disordered RuO2 layer on Ru(0001), with 3.8 OH per nm² (a model of ruthenium's native oxide) versus amorphous SiO2 with 4.1 OH per nm², initial uptake of HfCl4 after the inhibitor aniline (100 Pa; a layer with a one-molecule gap in each cell wherever it stays), precursor at 10 Pa by transition-state theory on rev-vdW-DF2//r²SCAN+rVV10 (no better than guessing on published processes) (remark: this method missed its lab check on sticking probabilities; first steps on ideal surfaces, not a film's selectivity; one patch of a glass that a learned potential made; the slab has a lower form; this approach missed its lab check on selectivity; uptake on oxidised Ru may be too high) → log₁₀ of the uptake-rate ratio of oxidized Ru to SiO2 at 150 °C 0.1, log₁₀ of the uptake-rate ratio of oxidized Ru to SiO2 at 250 °C 0.4, log₁₀ of the uptake-rate ratio of oxidized Ru to SiO2 at 350 °C 0.8